DFT results

alpha′-Ag3In [Pm-3m, cubic] by PET-MAD-S 1.6 (machine-learned potential) -> relative energy E_rel (reference: Cm structure) -38.93 meV atom⁻¹
CuZr [R-3m] by EAM (force field) (remark: doubtful: it relaxed to a cell whose proportions differ from the given one's by over 8%) -> relative energy E_rel (reference: Cm structure) 36.44 meV atom⁻¹
MgZnO2 [P3m1] by PBE+D2 (remark: doubtful: it includes the strain energy of another functional's geometry) -> relative energy E_rel (reference: Cm structure) 1.76 meV atom⁻¹
MgCdTe2 [R3m] by PBE -> relative energy E_rel (reference: Cm structure) -2.60 meV atom⁻¹
ilmenite-type zinc metasilicate [R-3, rhombohedral] by revPBE+D3(BJ) (remark: doubtful: it includes the strain energy of another functional's geometry) -> relative energy E_rel (reference: Cm structure) -232.9 meV atom⁻¹
CoCu [R-3m, rhombohedral] by PBE (remark: doubtful: it includes the strain energy of another functional's geometry) -> relative energy E_rel (reference: Cm structure) 1.50 meV atom⁻¹
2H-silicon carbide [P6_3mc, hexagonal], started as wurtzite by PBEsol (remark: doubtful: it includes the strain energy of another functional's geometry) -> relative energy E_rel (reference: Cm structure) -604.2 meV atom⁻¹
ordered In0.5Ga0.5Se [P4/ncc, tetragonal] by PBEsol (remark: doubtful: it includes the strain energy of another functional's geometry) -> relative energy E_rel (reference: Cm structure) 3.02 meV atom⁻¹
wurtzite SiGe [P63mc] by PET-OMAD-S (machine-learned potential) -> relative energy E_rel (reference: Cm structure) 0.35 meV atom⁻¹
ordered Ga0.5Al0.5N [P3m1, trigonal] by PBEsol -> relative energy E_rel (reference: Cm structure) 1.84 meV atom⁻¹
AuIn [Pm-3m, cubic] by PBE+D3(BJ) (remark: doubtful: it includes the strain energy of another functional's geometry) -> relative energy E_rel (reference: Cm structure) -26.81 meV atom⁻¹
B-Ta2O5 [C2/c] by PBEsol -> relative energy E_rel (reference: Cm structure) -36.97 meV atom⁻¹
SiO2 [P6222] by PBE -> relative energy E_rel (reference: Cm structure) 0.09 meV atom⁻¹
InAlSb2 [R3m] by WC -> relative energy E_rel (reference: Cm structure) -94.25 meV atom⁻¹
ilmenite-type zinc metastannate [R-3, rhombohedral] by PBE -> relative energy E_rel (reference: Cm structure) -133.8 meV atom⁻¹
SnGe [P63mc] by PET-OMAD-S (machine-learned potential) -> relative energy E_rel (reference: Cm structure) -39.04 meV atom⁻¹